crystal	system	theory	remark	charge state stable throughout the band gap of Si0.5Ge0.5 [e]
O vacancy with added S near the interface of SiO2 on Si0.5Ge0.5(001) strained to Si	in the Si0.5Ge0.5, 0.3 Å away from interface 1	HISS	one site in one model; shallow levels aren't counted	0.00